Simulation summary

* intermetallic Fe4Co3Pd(100) slab [I4/mmm], 7.7 Å thick layer: r2SCAN meta-GGA surface energy 2.2 J/m²
* ordered Sc0.25In0.5Al0.25N(100) slab [I-4], 4.8 Å thick layer: MS0 (remark: doubtful: it includes the strain energy of another functional's geometry) surface energy 2.1 J/m²
* intermetallic MgSc3Pd2(110) slab [P4/mmm], 11.9 Å thick layer: DFT-LDA (remark: doubtful: it includes the strain energy of another functional's geometry) surface energy 1.3 J/m²
* Sr2SnS3 [C2/c], (001) surface, 11.9 Å film: HISS (remark: doubtful: it includes the strain energy of another functional's geometry) surface energy 0.4 J/m²
* Pb4CdS5 (lead cadmium sulfide) [I4/m], (001) surface plane, 11.7 Å thick layer: HSE06 hybrid DFT surface energy 0.1 J/m²
* LiNaSeO4(100) slab [I-4], 13.2 Å thick layer: r²SCAN+D3(BJ) (remark: doubtful: it includes the strain energy of another functional's geometry) surface energy 0.5 J/m²
* Cs2NaCrF6 [Fm-3m], (110) surface, 9.2 Å film: PET-OMat-S (machine-learned potential) surface energy 0.3 J/m²
* intermetallic VCr(111) slab [Fd-3m], 10.0 Å thick layer: HSE06 hybrid DFT (remark: doubtful: it includes the strain energy of another functional's geometry) surface energy 3.5 J/m²
* Ag5Cu2 [C2/m], (100) surface, 14.2 Å film: HSE06 hybrid DFT (remark: doubtful: it includes the strain energy of another functional's geometry) surface energy 1.1 J/m²
* CeScSi (cerium scandium silicide) [I4/mmm], (001) surface plane, 7.8 Å thick layer: MACE-MPA-0 (machine-learned potential) surface energy 0.7 J/m²
* intermetallic TiPd4(110) slab [I4/m], 8.7 Å thick layer: r²SCAN-L (remark: doubtful: it includes the strain energy of another functional's geometry) surface energy 1.6 J/m²
* ZrNiB4 (zirconium nickel boride) [Cmmm], (110) surface plane, 11.2 Å thick layer: WC (remark: doubtful: it includes the strain energy of another functional's geometry) surface energy 3.3 J/m²